Calculated properties

Compound; Symmetry; Case; Method; Result
Hf3Ta2Se8Te2; P3m1; -; GGA-PBE; density of states within about 0.4 eV of the Fermi level 0.370 states/eV per atom
cubic Mg3Cd; Pm-3m, No. 221; [001] axis strained uniaxially by +1.6%; SCAN; "density of states within about 0.2 eV of the Fermi level 0.389 states/eV per atom; mean Fermi velocity 10.50 10⁵ m/s"
CuCrTiS4; Imma; +1% biaxial strain in the (100) plane, other dimensions held; DFT-LDA; "density of states within about 0.4 eV of the Fermi level 0.328 states/eV per atom; spin polarisation near the Fermi level 37.71 %; largest spin moment on one atom 3.099 μB"
Bi2O3; Fd-3m; +1% biaxial strain in the (111) plane; r2SCAN+D3(BJ); "energy relative to the unstrained cell 0.554 meV/atom; mean in-plane stress, positive in tension 0.768 GPa"
rhombohedral strontium titanium oxide (SrTiO3); R3m, No. 160; with the lattice vectors of BaTiO3; GGA-PBE; "mean distance to the nearest neighbour 2.029 Å; mean distance from the Sr site to its 12 nearest neighbours 2.892 Å"
tetragonal HfZr2NbO8; P-4m2, No. 115; biaxial ε∥ = +1.5%, (001) plane; GGA-PBE; strain normal to the (001) plane -0.637 %
cubic AlLaO3; Pm-3m; +1% uniaxial strain along [110]; r2SCAN+D3(BJ)-ATM+SOC; "energy relative to the unstrained cell 1.228 meV/atom; uniaxial stress, positive in tension 3.615 GPa"
rhombohedral Cd2AsCl; R3m, No. 160; biaxial ε∥ = +2.4%, (0001) plane; PBEsol+D3(BJ); theoretical band gap 0.00 eV